{"compound": "polar orthorhombic (Pca21) HfO2 with N on 3.12% of the anion sites and compensating vacancies on 1.56% of the O sites", "system": "sharing the in-plane lattice of the polar phase's (111) film at 0% biaxial strain, in the orientation where its own energy is lowest, Hf32O61N2 computational cell", "method": "r2SCAN+rVV10", "effective CN of Hf": 6.7, "mean bond distance of Hf to its bonded neighbours [Å]": 2.132, "effective CN of O": 3.4, "mean bond distance of O to its bonded neighbours [Å]": 2.131, "effective CN of N": 3.8, "mean bond distance of N to its bonded neighbours [Å]": 2.120}